Computed values

We ran DFT-LDA on In4C3 in R-3m (remark: without LO-TO splitting) and found that its highest-frequency Γ mode without LO–TO splitting is 556 cm⁻¹.
When YInCO in R-3m is calculated with GGA-PBEsol, the electron effective mass is 0.23 m_e.
We ran r2SCAN+SOC on PtPdIn in C2/m (+5.4% shear strain between [010] and [001]) and found that its mean density of states in a window of roughly ±0.2 eV centred on E_F is 0.334 states/eV per atom, its elastic strain energy is 9.534 meV atom⁻¹ and its shear stress is 3.407 GPa.
We ran PET-MAD-S 1.6 (machine-learned potential) on Ta6MoRh in Cmmm and found that its formation energy from the elements is -0.18 eV per atom.
When ordered Sn0.9Si0.1 in R3m is calculated with GFN1-xTB (tight binding), the volume is 32.9 A^3/atom.
When ferroelectric orthorhombic hafnium dioxide is calculated with r2SCAN meta-GGA, the min. optical phonon freq. at Γ (imag. as negative) is 122.0 cm⁻¹.
When AlHfPd2 in P4/mmm is calculated with HSEsol, the calculated band gap is 0.00 eV. Measurements on AlHfPd2 (L2_1, Fm-3m) find a band gap of 0 eV (a metal, no gap).
We ran HSE06 hybrid DFT on YCu3Al2 in P6/mmm and found that its formation energy from the elements is -0.38 eV per atom.
When LaYRu2Ge2Si4 in Amm2 is calculated with rev-vdW-DF2, the mean density of states in a window of roughly ±0.2 eV centred on E_F is 0.381 states/eV per atom.
We ran GGA-PBEsol on ordered Mg0.25Hg0.75Se0.25Te0.5S0.25 in Pm and found that its VRH shear modulus G is 13.14 GPa, its Young's modulus (Voigt–Reuss–Hill average) is 35.79 GPa, its Hill-averaged Poisson ratio is 0.362, its v_L (polycrystal) is 2.982 km/s, its transverse sound velocity v_t of the polycrystalline aggregate is 1.387 km/s and its Debye temperature derived from elastic moduli is 149.4 K.
We ran HSE06 hybrid DFT on Er3Sb2Te in P-3m1 (on the lattice of Y3Sb2Te) (remark: doubtful: the cell isn't fully relaxed) and found that its mean density of states in a window of roughly ±0.2 eV centred on E_F is 0.738 states/eV per atom, its spin polarisation in the vicinity of the Fermi level is -82.56 % and its highest spin magnetic moment among all atomic sites is 3.013 Bohr magnetons.
We ran HSE06 hybrid DFT on MgMoCl6 in R-3 and found that its B_0 is 25 GPa.
When Ag2HgSnS2Te2 in Fmm2 is calculated with PET-OMAD-S (machine-learned potential) (remark: without LO-TO splitting), the highest-frequency Γ mode without LO–TO splitting is 289 cm⁻¹.
We ran SevenNet-0 (machine-learned potential) on B2 titanium monoaluminide (remark: without LO-TO splitting) and found that its highest-frequency Γ mode without LO–TO splitting is 279 cm⁻¹.
When V7W in I4/mmm is calculated with HISS, the volume is 13.3 A^3/atom.
When Cu3Se2 in R32 (on the lattice of Pd3Se2) is calculated with HSE06 hybrid DFT, the calculated band gap is 0.00 eV.